Calculated properties

[r2SCAN+rVV10] La4AsPTe2 in P2/m: average Bader charge of La = 1.59 e, average Bader charge of As = -1.80 e, average Bader charge of P = -1.88 e, average Bader charge of Te = -1.35 e
[r2SCAN meta-GGA] KInS2O8 in C2/m: hole effective mass along b = 2.5 m₀, hole mass along an axis tilted 7° from [10−1] = 3.4 m₀, hole mass along an axis tilted 9° from [101] = 13 m₀
[r2SCAN+rVV10] Cd2Eu2KSb3 in Pnma: heat of formation = -0.84 eV per atom
[r2SCAN meta-GGA] Ir3FeZr8 in C222: N(E_F) with SOC = 0.80 per eV per atom, cohesion energy calculated with SO coupling = 6.25 eV per atom
[r2SCAN+rVV10] vacancy-ordered double perovskite cesium hexachlorotellurate(IV): modulus of rigidity (G) = 8.8 GPa, elastic modulus = 22.3 GPa, Poisson's ratio σ = 0.26, ρ_calc = 3.61 g/cm3, bulk modulus of elasticity = 15.8 GPa, universal elastic anisotropy (A_U) = 0.40; vs expt.: density 3.49 g/cm³ (K2PtCl6 type, 298 K, pycnometry in toluene)
[r2SCAN+rVV10] C2H3CuN4 in P21/c: electron effective mass along [100] = 1.9 m₀, electron mass parallel to the b-axis = 3.8 m₀, out-of-plane (⊥ ab) electron effective mass m* = 8.4 m₀
[r2SCAN meta-GGA] AuTiHf in P4/nmm: DOS at E_F = 0.53 per eV per atom
[r2SCAN+U] Cu2VO7P in Cm: occupation n_2p per O atom = 5.0, VBM-referenced center of mass of the occupied O 2p partial DOS = -2.84 eV
[r2SCAN meta-GGA] Ga2Au8Ca in C2/m: imaginary part of the interband dielectric function at 3 eV = 6.8, imaginary part of the interband dielectric function at 5 eV = 5.4
[r2SCAN meta-GGA] ordered LaSn0.5Si0.5 in Amm2: heat of formation = -0.83 eV per atom
[r2SCAN+rVV10] GeS in Cmcm: average Bader charge of Ge = 0.90 e, average Bader charge of S = -0.90 e
[r2SCAN+U] MnBeSi2O6 in C2/c: principal EFG component V_zz at the Be site = -0.25 ×10²¹ V/m², electric field gradient asymmetry η at the beryllium nucleus = 0.58, absolute value of the nuclear quadrupole coupling constant of beryllium = 0.317 MHz, Be NQR frequency ν_NQR (highest line) = 0.167 MHz, principal EFG component V_zz at the Mn site = -6.76 ×10²¹ V/m², electric field gradient asymmetry η at the manganese nucleus = 0.46
[r2SCAN meta-GGA] PdAuZn6 in C2/m: Bader volume averaged over Pd sites = 17.8 Å^3, Bader volume averaged over Au sites = 20.5 Å^3, Bader volume averaged over Zn sites = 13.1 Å^3
[r2SCAN+rVV10] Pb2SrS3 in Immm: valence-band separation E_v1 − E_v2 = 0.69 eV
[r2SCAN meta-GGA] SnRu2Sc3 in P4/mmm: stiffness coefficient c11 = 212 GPa, stiffness coefficient c12 = 79.5 GPa, stiffness coefficient c13 = 89.0 GPa, stiffness coefficient c33 = 151 GPa, stiffness coefficient c44 = 59.3 GPa, stiffness coefficient c66 = 59.3 GPa
[r2SCAN+U] PtCuO2 in Pmmm: ρλ along the worst axis = 49.7 ×10⁻¹⁶ Ω m²